Simulation summary

α-molybdenum disilicide was studied in DFT-r2SCAN, where its volumetric mass density equals 6.30 g cm⁻³, its energy above the lowest-energy combination of other phases equals -149 meV per atom, its E_coh per atom equals 5.46 eV/atom and its electronic density of states at the Fermi level N(EF) equals 0.07 per eV per atom. Experiment gives it a density of 6.3 g/cm³ (tetragonal C11, directly measured).
Rb2NaCrCl6 [Fm-3m] was studied in r²SCAN+U, where its volumetric mass density equals 2.91 g cm⁻³ and its energy above the lowest-energy combination of other phases equals -6 meV per atom.